compound  symmetry  functional  piezoelectric coefficient e33 along the direction of its maximum [C m⁻²]  d33,max [pC/N]  maximum longitudinal piezoelectric voltage coefficient [mV m/N]  largest shear component of the piezoelectric tensor dij [pC/N]  hydrostatic piezoelectric charge coefficient [pC/N]  maximum thickness-extensional electromechanical coupling k_t² [%]
SrThO3  R3c  r2SCAN meta-GGA  0.42  6.8  43.6  7.7  1.1  0.9